The 99Ru Mössbauer spectrum of ScTaCoRu (P4mm) was studied in r2SCAN, where its Ru Mössbauer isomer shift with respect to ruthenium metal equals 0.01 mm/s, its Ru quadrupole coupling constant equals 0.13 mm/s, its electric field gradient Vzz at Ru equals 1.62 ×10²¹ V/m² and its Ru-site field-gradient asymmetry parameter equals 0.00. Ru-99 Moessbauer spectrometry of Mg₂MoRu (#99) was studied in r2SCAN, where its Ru Mössbauer isomer shift with respect to ruthenium metal equals -0.06 mm/s, its Ru quadrupole coupling constant equals -0.29 mm/s, its electric field gradient Vzz at Ru equals -3.71 ×10²¹ V/m² and its Ru-site field-gradient asymmetry parameter equals 0.00. Within r2SCAN, Ru-99 Moessbauer spectrometry of Sc₂Ru₃Si (#194) is found to have a Ru Mössbauer isomer shift with respect to ruthenium metal of 0.03 mm/s, a Ru quadrupole coupling constant of -0.72 mm/s, an electric field gradient Vzz at Ru of -9.24 ×10²¹ V/m² and a Ru-site field-gradient asymmetry parameter of 0.66. Within r2SCAN, Ru-99 Moessbauer spectrometry of RuIr₃Ga₄ (#47) is found to have a Ru Mössbauer isomer shift with respect to ruthenium metal of -0.65 mm/s, a Ru quadrupole coupling constant of -0.36 mm/s, an electric field gradient Vzz at Ru of -4.65 ×10²¹ V/m² and a Ru-site field-gradient asymmetry parameter of 0.20. Ru-99 Moessbauer spectrometry of ZrNiRuGa (#216) was studied in r2SCAN, where its Ru Mössbauer isomer shift with respect to ruthenium metal equals -0.27 mm/s and its Ru quadrupole coupling constant equals 0.00 mm/s. Within r2SCAN, the 99Ru Mössbauer spectrum of Sc2RuBi (P4/mmm) is found to have a Ru Mössbauer isomer shift with respect to ruthenium metal of -0.01 mm/s, a Ru quadrupole coupling constant of 0.56 mm/s, an electric field gradient Vzz at Ru of 7.26 ×10²¹ V/m² and a Ru-site field-gradient asymmetry parameter of 0.00. Within r2SCAN, Ru-99 Moessbauer spectrometry of La₂Ru₂In (#15) is found to have a Ru Mössbauer isomer shift with respect to ruthenium metal of -0.16 mm/s, a Ru quadrupole coupling constant of 0.71 mm/s, an electric field gradient Vzz at Ru of 9.16 ×10²¹ V/m² and a Ru-site field-gradient asymmetry parameter of 0.95. Ru-99 Moessbauer spectrometry of Sr₂RuGa₆ (#164) was studied in r2SCAN, where its Ru Mössbauer isomer shift with respect to ruthenium metal equals -0.40 mm/s, its Ru quadrupole coupling constant equals -0.05 mm/s, its electric field gradient Vzz at Ru equals -0.62 ×10²¹ V/m² and its Ru-site field-gradient asymmetry parameter equals 0.00. Ru-99 Moessbauer spectrometry of SrRu₂Zn₂C (#123) was studied in r2SCAN, where its Ru Mössbauer isomer shift with respect to ruthenium metal equals -0.32 mm/s, its Ru quadrupole coupling constant equals 0.86 mm/s, its electric field gradient Vzz at Ru equals 11.2 ×10²¹ V/m² and its Ru-site field-gradient asymmetry parameter equals 0.22. Ru-99 Moessbauer spectrometry of La₃RuTl (#176) was studied in r2SCAN, where its Ru Mössbauer isomer shift with respect to ruthenium metal equals 0.27 mm/s, its Ru quadrupole coupling constant equals -1.32 mm/s, its electric field gradient Vzz at Ru equals -17.0 ×10²¹ V/m² and its Ru-site field-gradient asymmetry parameter equals 0.00. The 99Ru Mössbauer spectrum of TaNb2Ru (P4/mmm) was studied in r2SCAN, where its Ru Mössbauer isomer shift with respect to ruthenium metal equals 0.05 mm/s, its Ru quadrupole coupling constant equals 0.64 mm/s, its electric field gradient Vzz at Ru equals 8.23 ×10²¹ V/m² and its Ru-site field-gradient asymmetry parameter equals 0.00. The 99Ru Mössbauer spectrum of Ru2AlGe (P4/mmm) was studied in r2SCAN, where its Ru Mössbauer isomer shift with respect to ruthenium metal equals -0.53 mm/s, its Ru quadrupole coupling constant equals -0.24 mm/s, its electric field gradient Vzz at Ru equals -3.11 ×10²¹ V/m² and its Ru-site field-gradient asymmetry parameter equals 0.12. Within r2SCAN, the 99Ru Mössbauer spectrum of TaNiRuPt (Pmmm) is found to have a Ru Mössbauer isomer shift with respect to ruthenium metal of -0.15 mm/s, a Ru quadrupole coupling constant of -0.42 mm/s, an electric field gradient Vzz at Ru of -5.37 ×10²¹ V/m² and a Ru-site field-gradient asymmetry parameter of 0.92. Within r2SCAN, Ru-99 Moessbauer spectrometry of Co₂Ru₂Ir₅ (#2) is found to have a Ru Mössbauer isomer shift with respect to ruthenium metal of -0.08 mm/s, a Ru quadrupole coupling constant of 0.13 mm/s, an electric field gradient Vzz at Ru of 1.68 ×10²¹ V/m² and a Ru-site field-gradient asymmetry parameter of 0.04. The 99Ru Mössbauer spectrum of Co2RuZnN (P4/mmm) was studied in r2SCAN, where its Ru Mössbauer isomer shift with respect to ruthenium metal equals -0.50 mm/s, its Ru quadrupole coupling constant equals 0.14 mm/s, its electric field gradient Vzz at Ru equals 1.80 ×10²¹ V/m² and its Ru-site field-gradient asymmetry parameter equals 0.00. Ru-99 Moessbauer spectrometry of Tl₂BaRuF₈ (#10) was studied in r2SCAN, where its Ru Mössbauer isomer shift with respect to ruthenium metal equals -0.34 mm/s, its Ru quadrupole coupling constant equals 1.19 mm/s, its electric field gradient Vzz at Ru equals 15.4 ×10²¹ V/m² and its Ru-site field-gradient asymmetry parameter equals 0.25. The 99Ru Mössbauer spectrum of ScRuPdGa (F-43m) was studied in r2SCAN, where its Ru Mössbauer isomer shift with respect to ruthenium metal equals -0.57 mm/s and its Ru quadrupole coupling constant equals 0.00 mm/s. Within r2SCAN, Ru-99 Moessbauer spectrometry of CoRuS₄ (#14) is found to have a Ru Mössbauer isomer shift with respect to ruthenium metal of -0.43 mm/s, a Ru quadrupole coupling constant of 0.26 mm/s, an electric field gradient Vzz at Ru of 3.32 ×10²¹ V/m² and a Ru-site field-gradient asymmetry parameter of 0.87. Within r2SCAN, Ru-99 Moessbauer spectrometry of Ca₂RuPdN (#123) is found to have a Ru Mössbauer isomer shift with respect to ruthenium metal of -0.06 mm/s, a Ru quadrupole coupling constant of -1.47 mm/s, an electric field gradient Vzz at Ru of -19.0 ×10²¹ V/m² and a Ru-site field-gradient asymmetry parameter of 0.00. Ru-99 Moessbauer spectrometry of NiRhRuO₆ (#163) was studied in r2SCAN, where its Ru Mössbauer isomer shift with respect to ruthenium metal equals 0.00 mm/s, its Ru quadrupole coupling constant equals 0.14 mm/s, its electric field gradient Vzz at Ru equals 1.83 ×10²¹ V/m² and its Ru-site field-gradient asymmetry parameter equals 0.00. Within r2SCAN, the 99Ru Mössbauer spectrum of Y4RuGa12 (Im-3m) is found to have a Ru Mössbauer isomer shift with respect to ruthenium metal of -0.49 mm/s and a Ru quadrupole coupling constant of 0.00 mm/s. Within r2SCAN, the 99Ru Mössbauer spectrum of BiMnRuO6 (P42nm) is found to have a Ru Mössbauer isomer shift with respect to ruthenium metal of -0.09 mm/s, a Ru quadrupole coupling constant of 0.89 mm/s, an electric field gradient Vzz at Ru of 11.4 ×10²¹ V/m² and a Ru-site field-gradient asymmetry parameter of 0.43. Within r²SCAN+rVV10, the 99Ru Mössbauer spectrum of FeRu2(CO)6Cl6·8H2O (P-1) is found to have a Ru Mössbauer isomer shift with respect to ruthenium metal of -0.09 mm/s, a Ru quadrupole coupling constant of -0.25 mm/s, an electric field gradient Vzz at Ru of -3.25 ×10²¹ V/m² and a Ru-site field-gradient asymmetry parameter of 0.82. Within r2SCAN, the 99Ru Mössbauer spectrum of Zr4NiRu (I422) is found to have a Ru Mössbauer isomer shift with respect to ruthenium metal of 0.37 mm/s, a Ru quadrupole coupling constant of -0.69 mm/s, an electric field gradient Vzz at Ru of -8.92 ×10²¹ V/m² and a Ru-site field-gradient asymmetry parameter of 0.00.